First-principles data

Crystal, Method, Remark, Migration barrier of the Ni_Al–V_Al complex in the [1-10] direction [eV], Migration barrier of the Ni_Al–V_Al complex in the [11-2] direction [eV], Nickel interstitial or interstitialcy migration barrier in the [1-10] direction [eV], Nickel interstitial or interstitialcy migration barrier in the [11-2] direction [eV]
diffusion of nickel along the Σ3 (111)[1-10] symmetrical tilt grain boundary in face-centered cubic aluminum, DFT (PBEsol), the same calculation in r2SCAN missed its lab check, 0.88, 0.88, 0.62, 0.62